DFT results

[r2SCAN ΔSCF on r2SCAN+rVV10 geometries] ZrO2(-111) (monoclinic, hydroxylated, bridging OH at 4.5 nm⁻²), surface Zr atom (bonded to 6 O, and to N of the adsorbate; 1.2 Å below the adsorbate-free surface's top heavy atom) beside the adsorbed product of the step O-Zr(C5H5)(NMe2)2* → O-Zr(C5H5)(NMeCH2)* + HNMe2 (earlier: ZrCp(NMe2)3 binds at O-H and loses NMe2 as HNMe2), adsorption density 0.75 nm⁻² (remark: its lab check passed, but had no case like this; the product may have lower forms; less sure for a transition metal in a compound): initial-state part of BE(Zr 3d5/2) − BE(substrate Zr 3d5/2) = 0.10 eV